Calculated properties

According to r2SCAN meta-GGA, Cl on the Ti site at the (101) twin boundary in C54 TiSi2 (most stable site, one solute atom per 0.80 nm², with a the shortest axis and c the longest) has a shortest Cl-Si distance from the solute of 2.30 Å, a shortest Cl-Ti distance from the solute of 2.51 Å, a Bader charge of the Cl solute of -0.91 e and a Voronoi volume of the Cl solute of 15.6 Å³.